Calculated properties

MnFe3Ga4 (space group R3, no. 146); PET-OMat-S (machine-learned potential); modulus of rigidity (Hill average): 33.74 GPa; VRH Young's modulus: 92.11 GPa; elastic constant C11: 169.2 GPa; elastic constant C12: 103.6 GPa; elastic constant C13: 79.71 GPa; elastic constant C33: 161.8 GPa